DFT results

Cs2PbO2 [P-1] by r²SCAN+rVV10 → mean Bader basin volume (Cs) 35.5 Å³, mean Bader basin volume (Pb) 32.9 Å³, mean Bader basin volume (O) 17.1 Å³